Calculated properties

layered hexagonal (held flat) AlN with In on 8.33% of the cation sites, stress-free, one quasi-random Al44In4N48 cell by HSE06 on r2SCAN+rVV10 geometries (remark: this method missed its lab check) → calculated band gap E<sub>g</sub> (counting any defect levels) 4.05 eV
(Zn, Ti)-codoped w-AlN with Zn on 16.7% and Ti on 16.7% of cation sites, (0001) film at +2% biaxial strain, one quasi-random Al32Zn8Ti8N48 cell by HSE06 on r2SCAN+rVV10 geometries (remark: this method missed its lab check) → calculated band gap E<sub>g</sub> (counting any defect levels) 2.55 eV
3-layer stack of GaS in AbbA BaaB AbbA stacking, sites lettered from the bottom, anions in capitals by optB86b-vdW (remark: not checked against measurements) → calculated band gap E<sub>g</sub> 1.91 eV
P21/c monoclinic phase of ZrO<sub>2</sub> with Cr dopants at 12.5% of cation sites and charge-neutralizing O vacancies at 3.12% of sites, stress-free, one quasi-random Zr28Cr4O62 cell by HSE06 on r2SCAN+rVV10 geometries (remark: not checked against measurements) → calculated band gap E<sub>g</sub> (counting any defect levels) 3.87 eV
TiO<sub>2</sub> in the rutile structure with Zr occupying 1 of the Ti sites in 8 formula units, (110) film clamped to the lattice of SnO2, space group Cm by HSE06 on r2SCAN+rVV10 geometries (remark: not checked against measurements; functionals give different space groups; for one orientation of the dopants) → calculated band gap E<sub>g</sub> 3.79 eV
antimony-doped tetragonal ZrO<sub>2</sub> (space group P42/nmc) with Sb on 12.5% of its cation sites and compensating vacancies on 3.12% of its O sites, stress-free, one quasi-random Zr28Sb4O62 cell by PBEsol (remark: not checked against measurements; the tetragonal cell is distorted, and is tetragonal only on average) → calculated band gap E<sub>g</sub> (counting any defect levels) 2.73 eV
ZrO<sub>2</sub>:(Y,Ta) in the polar Pca2₁ phase, on 6.25% and 6.25% of cation sites respectively, clamped to the polar phase's (001) plane at -2% biaxial strain, in its own lowest orientation, one quasi-random Zr28Y2Ta2O64 cell by LDA (remark: not checked against measurements) → calculated band gap E<sub>g</sub> (counting any defect levels) 3.63 eV
Pca2₁ HfO<sub>2</sub> with 6.25% Al on cation sites, compensated by vacancies on 1.56% of O sites, (111) film at -1% biaxial strain, one quasi-random Hf30Al2O63 cell by PBEsol (remark: not checked against measurements) → calculated band gap E<sub>g</sub> (counting any defect levels) 3.87 eV
t-phase (P42/nmc) ZrO<sub>2</sub> with Al dopants on 6.25% of cation sites and both compensating (1.56%) and uncompensated (1.56%) vacancies on the O sublattice, stress-free, one quasi-random Zr30Al2O62 cell by HSE06 (remark: not checked against measurements) → calculated band gap E<sub>g</sub> (counting any defect levels) 2.16 eV
polar orthorhombic (Pca21) HfO2 with Ce on 6.25% of the cation sites, clamped to the polar phase's (111) plane at +2% biaxial strain, in its own lowest orientation, one quasi-random Hf30Ce2O64 cell by LDA (remark: not checked against measurements) → calculated band gap E<sub>g</sub> (counting any defect levels) 2.08 eV
Ge-alloyed polar Pca2₁ Hf<sub>0.5</sub>Zr<sub>0.5</sub>O<sub>2</sub> with Ge on 6.25% of cation sites, (001) film at -2% biaxial strain, one quasi-random Hf15Zr15Ge2O64 cell, uniform polarization reversal through the tetragonal structure by HSE06 on r2SCAN+rVV10 geometries → calculated band gap E<sub>g</sub> (at the transition state) 5.72 eV
monoclinic (P21/c) Hf0.5Zr0.5O2 with La on 6.25% of the cation sites, Ge on 3.12% of the cation sites and compensating vacancies on 1.56% of the O sites, stress-free, one quasi-random Zr15Hf14La2GeO63 cell by LDA (remark: not checked against measurements) → calculated band gap E<sub>g</sub> (counting any defect levels) 3.39 eV
antipolar Pbca phase of ZrO<sub>2</sub> with 12.5% of the cations replaced by Al, another 6.25% by Ti and 3.12% of the O atoms removed for charge compensation, stress-free, one quasi-random Zr26Al4Ti2O62 cell by r2SCAN+rVV10 (remark: not checked against measurements) → calculated band gap E<sub>g</sub> (counting any defect levels) 3.23 eV
rutile TiO<sub>2</sub>/GeO<sub>2</sub> (001) superlattice, 1 and 1 cation planes in turn, stress-free, space group Cmmm by HSE06 on r2SCAN+rVV10 geometries (remark: not checked against measurements) → calculated band gap E<sub>g</sub> 2.93 eV
C-doped m-Hf<sub>0.5</sub>Zr<sub>0.5</sub>O<sub>2</sub> (P21/c), 3.12 cat% C, stress-free, one quasi-random Zr16Hf15CO64 cell by HSE06 (remark: not checked against measurements) → calculated band gap E<sub>g</sub> (counting any defect levels) 5.42 eV
perovskite superlattice with SrTiO<sub>3</sub> and CaZrO<sub>3</sub> layered parallel to the (110) plane, 1 and 1 cation planes in turn, stress-free, space group Ccc2 by PBEsol (remark: not checked against measurements) → calculated band gap E<sub>g</sub> 3.00 eV
(Ca, Hf)-codoped w-GaN with Ca on 25% and Hf on 25% of cation sites, stress-free, one quasi-random Ga24Ca12Hf12N48 cell by HSE06 (remark: this method missed its lab check) → calculated band gap E<sub>g</sub> (counting any defect levels) 2.44 eV
Al-substituted rutile TiO<sub>2</sub> (16-f.u. supercell, 2 Al_Ti, 1 oxygen vacancy), lowest arrangement found, (101) film at +1% biaxial strain, space group P1 by r2SCAN+rVV10 (remark: not checked against measurements; the rutile cell can't hold a distortion that may lower it; for one orientation of the dopants) → calculated band gap E<sub>g</sub> 2.33 eV
wurtzite-type AlN containing O at 12.5% of anion sites and charge-balancing cation vacancies at 4.17% of cation sites, stress-free, Al46N42O6 cell, lowest unconstrained path found for polarization reversal in 48 formula units by HSE06 on r2SCAN+rVV10 geometries → calculated band gap E<sub>g</sub> (at the transition state) 5.10 eV
zb-ZnO:Li,B with Li on 16.7% and B on 16.7% of cation sites, stress-free, one quasi-random Zn32Li8B8O48 cell by r2SCAN+rVV10 (remark: the same calculation in HSE06 missed its lab check) → calculated band gap E<sub>g</sub> (counting any defect levels) 1.85 eV
calcium-doped tetragonal HfO<sub>2</sub> (space group P42/nmc) with Ca on 9.38% of its cation sites and compensating vacancies on 4.69% of its O sites, stress-free, one quasi-random Hf29Ca3O61 cell by HSE06 (remark: not checked against measurements; the tetragonal cell is distorted, and is tetragonal only on average; nearer to cubic than to tetragonal) → calculated band gap E<sub>g</sub> (counting any defect levels) 5.80 eV
antipolar orthorhombic (Pbca) ZrO2 with Ce on 6.25% of the cation sites, stress-free, one quasi-random Zr30Ce2O64 cell by r2SCAN (remark: not checked against measurements) → calculated band gap E<sub>g</sub> (counting any defect levels) 2.47 eV
anatase TiO<sub>2</sub> co-doped with 1 N substituting for O and 1 interstitial H per 8 formula units, lowest arrangement found, stress-free, space group Cm by r2SCAN+rVV10 (remark: not checked against measurements) → calculated band gap E<sub>g</sub> 2.34 eV
AlN in the flat-layer P6_3/mmc-type hexagonal structure (planarity imposed), with Zn on 16.7% and Hf on 16.7% of cation sites, stress-free, one quasi-random Al32Zn8Hf8N48 cell by HSE06 on r2SCAN+rVV10 geometries (remark: this method missed its lab check) → calculated band gap E<sub>g</sub> (counting any defect levels) 1.95 eV